Simulation summary

formula; space group; case; method; result
AlAuSSe; I212121, orthorhombic; -; PET-MAD-S 1.6 (machine-learned potential); atomic volume 22.3 Å³ per atom
Nb2O2IBr3; P1; +3% uniaxial strain along [010], other dimensions held; rVV10; softest optical mode frequency at q = 0 (negative if unstable) 60.32 cm^-1